Computed values

Calculations on AgAsO2 (Pna21, #33) with DFT (r2SCAN) yield a net magnetic moment μ of 0.00 μ_B/atom.
With DFT (r2SCAN), we obtain for Sc3HfSi8 (Pmm2, #25) a bulk modulus K of 102 GPa.
Calculations on CoNiPt2 (P4/mmm, #123) with DFT (r2SCAN) yield a max. atomic moment of 2.22 μ_B, a net magnetization of 0.83 T, a magnitude of the spin polarization at the Fermi level of 59 % and a lowest energy among non-FM spin configurations, referenced to FM of 45 meV per magnetic atom.
Calculations on Ga2Ge4O11 (P-1) with r2SCAN+rVV10 yield an average volume per atom of 14.1 Å³/atom.
Calculations on Sr3CuFe2O8 (Pmm2, #25) with r2SCAN+U yield a max. atomic moment of 3.51 μ_B, a net magnetization of 0.00 T, a magnitude of the spin polarization at the Fermi level of 0.00 % and a lowest energy among non-FM spin configurations, referenced to FM of -7 meV per magnetic atom.
With DFT (r2SCAN), we obtain for Cu2HgSnSeS3 (Cm, #8) (remark: without scattering by electrons) a lattice contribution to the thermal conductivity along a at 300 K (Boltzmann transport, r2SCAN functional) of 2.01 W m-1 K-1, a b-axis κl at T = 300 K obtained by solving the BTE with the r²SCAN functional of 2.05 W m-1 K-1, a κL along c at 300 K (r2SCAN-BTE) of 1.61 W m-1 K-1, a κL (avg., isotopically pure, 300 K, r2SCAN-BTE) of 1.85 W m-1 K-1 and a κL along the highest-κ direction at 300 K (r2SCAN, BTE) of 2.05 W m-1 K-1.
Calculations on caesium cadmium triiodide (P63/mmc, #194) with TASK yield a calculated energy difference ΔEg between the smallest direct and fundamental band gaps in TASK of 0.01 eV.
With G0W0@r2SCAN, before the exciton, we obtain for LiBeN (P21/c, #14) a calculated G₀W₀ quasiparticle gap (excitonic effects neglected) of 4.72 eV.
Calculations on CaZrV2O8 (I-4m2) with hybrid DFT (HSE06) yield a calculated direct band gap of 4.07 eV, a density of 3.99 g/cc and a formation energy with respect to competing phases of 14 meV/atom.
Calculations on a (311) slab of Ta2Co6B (Fm-3m, #225) with DFT (r2SCAN) yield a surface energy σ of 2.90 J m-2.
With perturbation theory (r2SCAN), we obtain for MgSiAsP (Cc, #9) (temperature: 600, bands: hse06, carriers: electrons, doping: 19) a high-frequency dielectric constant ε∞ used in the AMSET calculation of 8.2.
Calculations on tetradymite-type Hf2PTe2 (R-3m) with DFT (r2SCAN) yield a density of 8.32 g/cc, a formation energy with respect to competing phases of -1 meV/atom, an E_coh of 5.30 eV atom⁻¹ and a total DOS at the Fermi energy of 0.29 per eV per atom.
With DFT (r2SCAN), we obtain for Cu2ZnSiTe2S2 (C2, #5) a density of 5.09 g/cc, a formation energy with respect to competing phases of 77 meV/atom and an E_coh of 3.43 eV atom⁻¹.
Calculations on SbTeSe4 (P2/m, #10) with the Boltzmann equation for a metal (r2SCAN, scaled by Ziman's formula, with PBEsol's spin-orbit correction) yield a phonon-limited resistivity at 77 K from the Ziman formula (r2SCAN, including any spin-orbit correction) of 46.45 μΩ·cm.
With DFT (r2SCAN), we obtain for a (001) slab of La2PtO4 (I4/mmm, #139) (remark: perhaps lowered by a distortion) a surface energy σ of 1.16 J m-2.
With a calculation of effective masses (r2SCAN on HSE06+D3's structure, without spin-orbit coupling), we obtain for gallium monosulfide (R-3m, #166) a conduction-band density of states effective mass of 1.46 m0, a DOS effective mass md* for holes of 0.88 m0, a direction-averaged hole mass of 0.47 m0, a minimum CB to CB+1 separation ΔE_min around the CBM of 0.74 eV, a lightest principal electron mass of 0.40 m0 and a largest principal value of the conduction-band effective mass tensor of 0.55 m0.